Computed values

An O atom (bonded to 2 In and 1 Ga; to 3 In and 1 Ga without the defect; 3.69 Å from the defect) at an O vacancy (charge 0; the missing O was bonded to 2 In and 1 Zn; nearest metals In at 1.6 Å, In at 1.9 Å, Zn at 3.4 Å, Zn at 3.4 Å and Zn at 3.5 Å) in amorphous InGaZnO4 of low density (5.53 g/cm³) was studied in DFT-r2SCAN (remark: such values missed their lab check; a learned potential made the glass), where its ¹⁷O C_Q equals 4.16 MHz and its EFG asymmetry parameter η equals 0.74.
a single Rh adatom on α-cristobalite SiO2(101) with 4.9 single silanols per nm² (prior to any reaction with the substrate) was studied in r2SCAN+rVV10 (remark: this method missed its lab check; may include a change of the surface itself), where its energy gain on adsorption of an isolated atom, E(slab) + E(free atom) − E(adatom/slab) equals 1.27 eV.